First-principles data

GaSb (+1.6% strain along [001], no Poisson relaxation) was studied in DFT-r2SCAN, where its energy relative to the unstrained structure equals 1.973 meV atom⁻¹ and its stress along the uniaxial loading direction (positive for tension) equals 1.342 GPa.
Ba2CuS3 in No. 174 was studied in DFT-PBE, where its maximum spin magnetic moment on a single atom equals 0.328 μ_B.